formula & space group & system & method & remark & result \\
\hline
SrLa2Se2S2 & Pnma & - & Meep, on r2SCAN with the gap of HSE06 & - & wire-grid extinction ratio at 248 nm 34.2 dB; wire-grid transmittance at 248 nm 44 % \\
LiGaTe2 & Pna21 & - & Meep, on r2SCAN+rVV10 with the gap of HSE06 & - & wire-grid extinction ratio at 248 nm 47.7 dB; wire-grid transmittance at 248 nm 39 % \\
O₁₁Ti₃V₂ & No. 15 & gap: G0W0, wavelength: 248, period: 100, width: 30, height: 150 & Meep, on r2SCAN+U with the gap of G0W0@r2SCAN & - & wire-grid extinction ratio at 248 nm 47.8 dB; wire-grid transmittance at 248 nm 41 % \\
Cu₂Li₄SeTe₂ & No. 164 & - & Meep, on r2SCAN+D4 with the gap of HSE06 & - & wire-grid extinction ratio at 248 nm 43.5 dB; wire-grid transmittance at 248 nm 42 % \\
AgLaO₃ & No. 167 & - & Meep, on r2SCAN & - & wire-grid extinction ratio at 248 nm 3.9 dB; wire-grid transmittance at 248 nm 76 % \\
cubic strontium titanium oxide & - & - & Meep, on r2SCAN with the gap of HSE06 & - & wire-grid extinction ratio at 248 nm 21.3 dB; wire-grid transmittance at 248 nm 50 % \\
ordered In₀.₇₅Ga₀.₂₅Se & No. 156 & - & Meep, on r2SCAN with the gap of HSE06 & - & wire-grid extinction ratio at 248 nm 37.5 dB; wire-grid transmittance at 248 nm 43 % \\
RuTa₂W & No. 225 & - & Meep, on r2SCAN & - & wire-grid extinction ratio at 248 nm 35.0 dB; wire-grid transmittance at 248 nm 49 % \\
Al₉C₁₆Zr₁₀ & No. 194 & - & Meep, on r2SCAN & a lower bound & wire-grid extinction ratio at 248 nm 66.1 dB \\
Ca₄MgSr₅Te₁₀ & No. 160 & - & Meep, on r2SCAN with the gap of HSE06 & - & wire-grid extinction ratio at 248 nm 51.6 dB; wire-grid transmittance at 248 nm 41 % \\
IrLa₂NiSi₂ & No. 44 & gap: HSE06, wavelength: 248, period: 100, width: 30, height: 150 & Meep, on r2SCAN & - & wire-grid extinction ratio at 248 nm 27.9 dB; wire-grid transmittance at 248 nm 44 % \\
CoN₂Ti & No. 122 & - & Meep, on r2SCAN with the gap of HSE06 & - & wire-grid extinction ratio at 248 nm 24.4 dB; wire-grid transmittance at 248 nm 46 % \\